{"compound": "TiBr2I", "space_group": "Amm2", "system": "neutral Br vacancy (site 2 of 3), 32-atom cell, from the pure elements", "method": "r²SCAN+D3(BJ)", "defect formation energy [eV]": 3.14}
{"compound": "Co7Ge2Si2", "space_group": "No. 156", "system": "neutral Si vacancy defect (8-fold site), 33-atom supercell, elemental reference states", "method": "r2SCAN", "remark": "doubtful: it includes the strain energy of another functional's geometry", "defect formation energy [eV]": 1.01}
{"compound": "Ru2VZn", "space_group": "No. 225", "system": "neutral antisite Ru on the Zn sublattice, 32-atom supercell, elemental reference states", "method": "PBEsol", "defect formation energy [eV]": 0.94}
{"compound": "CNbTi", "space_group": "No. 160", "system": "neutral Ti self-interstitial, 24-atom supercell, elemental reference states", "method": "AM05", "remark": "doubtful: it includes the strain energy of another functional's geometry", "defect formation energy [eV]": 4.14}
{"compound": "InPt4Sr2Zn3", "space_group": "No. 115", "system": "neutral Sr vacancy defect, 30-atom supercell, elemental reference states", "method": "HSE06", "remark": "doubtful: it includes the strain energy of another functional's geometry", "defect formation energy [eV]": 3.61}
{"compound": "RbIO2F2", "space_group": "Pca21", "system": "neutral F vacancy (3-fold site), 24-atom cell, from the pure elements", "method": "r²SCAN+D3(BJ)-ATM", "defect formation energy [eV]": 3.71}
{"compound": "Bi2LaLi2Na", "space_group": "No. 12", "system": "neutral Na vacancy defect, 24-atom supercell, elemental reference states", "method": "SCAN+rVV10", "remark": "doubtful: it includes the strain energy of another functional's geometry", "defect formation energy [eV]": 1.14}
{"compound": "In2SbTi5", "space_group": "No. 139", "system": "neutral antisite Sb on the In sublattice, 32-atom supercell, elemental reference states", "method": "HSE06", "remark": "doubtful: it includes the strain energy of another functional's geometry", "defect formation energy [eV]": -0.41}
{"compound": "InSc6Zn", "space_group": "No. 123", "system": "neutral B in an interstitial position, 32-atom supercell, elemental reference states", "method": "r²SCAN+SOC", "remark": "doubtful: it includes the strain energy of another functional's geometry", "defect formation energy [eV]": -0.38}
{"compound": "Al4CoCuTi2", "space_group": "No. 166", "system": "neutral antisite Cu on the Ti sublattice, 32-atom supercell, elemental reference states", "method": "rev-vdW-DF2", "remark": "doubtful: it includes the strain energy of another functional's geometry", "defect formation energy [eV]": -1.38}
{"compound": "Rb2S4SnTh", "space_group": "No. 10", "system": "neutral Rb vacancy defect (site 1 of 2), 32-atom supercell, elemental reference states", "method": "MACE-MPA-0 (machine-learned potential)", "defect formation energy [eV]": 1.58}
{"compound": "Au4BaIn6", "space_group": "No. 187", "system": "neutral H in an interstitial position, 33-atom supercell, elemental reference states", "method": "PBEsol", "defect formation energy [eV]": 0.46}
{"compound": "Al3CuPt2", "space_group": "No. 115", "system": "neutral antisite Al on the Pt sublattice (next to 6 Al and 2 Cu), 24-atom supercell, elemental reference states", "method": "r2SCAN", "defect formation energy [eV]": 2.54}
{"compound": "Ga2In2SSe3", "space_group": "No. 156", "system": "neutral Ga vacancy defect (site 2 of 4), 48-atom supercell, elemental reference states", "method": "rVV10", "defect formation energy [eV]": 2.24}
{"compound": "GeSi11", "space_group": "No. 42", "system": "neutral Si vacancy defect (site 8 of 8), 36-atom supercell, Ge-rich conditions", "method": "PBEsol", "defect formation energy [eV]": 3.32}
{"compound": "BaI6SrTl2", "space_group": "No. 146", "system": "neutral antisite Ba on the Tl sublattice (site 2 of 2), 30-atom supercell, elemental reference states", "method": "r2SCAN", "defect formation energy [eV]": -1.30}
{"compound": "BaGa4Mg6", "space_group": "No. 187", "system": "neutral Ga vacancy defect (9-fold site), 33-atom supercell, elemental reference states", "method": "rev-vdW-DF2", "remark": "doubtful: it includes the strain energy of another functional's geometry", "defect formation energy [eV]": 1.09}
{"compound": "VB3", "space_group": "R-3m", "system": "neutral V vacancy, 32-atom cell, V-rich", "method": "HSE06", "remark": "doubtful: it includes the strain energy of another functional's geometry", "defect formation energy [eV]": 5.74}
{"compound": "Co4NbRh", "space_group": "No. 216", "system": "neutral antisite Co on the Rh sublattice, 24-atom supercell, elemental reference states", "method": "HSE06", "remark": "doubtful: it includes the strain energy of another functional's geometry", "defect formation energy [eV]": 0.28}
{"compound": "SrCaSSe", "space_group": "R3m", "system": "neutral Ca vacancy, 28-atom cell, from the pure elements", "method": "MACE-MPA-0 (machine-learned potential)", "defect formation energy [eV]": 5.00}
{"compound": "FHNiO", "space_group": "No. 160", "system": "neutral H vacancy defect, 28-atom supercell, elemental reference states", "method": "r2SCAN", "defect formation energy [eV]": 2.27}
{"compound": "ordered Mg2.5Zn0.5Ag", "space_group": "No. 55", "system": "neutral Zn vacancy defect, 32-atom supercell, elemental reference states", "method": "r2SCAN", "defect formation energy [eV]": 0.37}
{"compound": "AgAuTi4", "space_group": "No. 123", "system": "neutral Ti vacancy defect (next to 4 Au and 8 Ti), 24-atom supercell, elemental reference states", "method": "PBEsol", "defect formation energy [eV]": 2.77}
{"compound": "Cu4Pt7", "space_group": "No. 2", "system": "neutral Cu vacancy defect (site 1 of 2), 33-atom supercell, Cu-rich conditions", "method": "PBEsol", "defect formation energy [eV]": 1.37}
{"compound": "Mo3Ta2Ti", "space_group": "No. 123", "system": "neutral Ti vacancy defect, 24-atom supercell, elemental reference states", "method": "r2SCAN", "defect formation energy [eV]": 4.15}
{"compound": "MgIn2SnO6", "space_group": "R3", "system": "neutral Mg-on-Sn antisite, 40-atom cell, from the pure elements", "method": "SCAN", "remark": "doubtful: it includes the strain energy of another functional's geometry", "defect formation energy [eV]": 2.41}
{"compound": "CrIr6Ti", "space_group": "No. 187", "system": "neutral antisite Cr on the Ir sublattice (site 1 of 2), 24-atom supercell, elemental reference states", "method": "PET-OMat-S (machine-learned potential)", "defect formation energy [eV]": 0.55}
{"compound": "SSb2Sc3", "space_group": "No. 164", "system": "neutral S vacancy defect, 24-atom supercell, elemental reference states", "method": "HSE06", "remark": "doubtful: it includes the strain energy of another functional's geometry", "defect formation energy [eV]": 4.62}
{"compound": "Pt3W", "space_group": "No. 59", "system": "neutral W vacancy defect, 32-atom supercell, W-rich conditions", "method": "r2SCAN", "defect formation energy [eV]": 1.75}
{"compound": "RhPd3Ge4", "space_group": "Pm", "system": "neutral Pd interstitial, 32-atom cell, from the pure elements", "method": "rev-vdW-DF2", "remark": "doubtful: it includes the strain energy of another functional's geometry", "defect formation energy [eV]": 1.64}
{"compound": "ordered InAs0.375Sb0.625", "space_group": "No. 160", "system": "neutral Sb vacancy defect (site 4 of 5), 48-atom supercell, elemental reference states", "method": "HSE06", "remark": "doubtful: it includes the strain energy of another functional's geometry", "defect formation energy [eV]": 2.67}
{"compound": "Hf2S5Se3Sn2", "space_group": "No. 156", "system": "neutral Hf self-interstitial, 48-atom supercell, elemental reference states", "method": "PET-OMat-S (machine-learned potential)", "remark": "doubtful: it includes the strain energy of another functional's geometry", "defect formation energy [eV]": -1.12}